DFT results

With DFT (PBEsol), we obtain for Mg diffusion along the (11-21)[1-100] symmetric tilt grain boundary in hcp Ru (remark: the same calculation in r2SCAN missed its lab check) a vacancy-mediated migration barrier of substitutional Mg on Ru sites along [1-100], as an Mg–vacancy pair of 1.65 eV and a vacancy-mediated migration barrier of substitutional Mg on Ru sites along [11-2-6], as an Mg–vacancy pair of 1.65 eV.